Simulation summary

- Sc3C2 (R-3m): GGA-PBEsol density of states within about 0.2 eV of the Fermi level 0.354 states/eV per atom, elastic constant C11 213.8 GPa, elastic constant C12 60.13 GPa, elastic constant C13 16.11 GPa, elastic constant C33 100.9 GPa, elastic constant C44 -0.35 GPa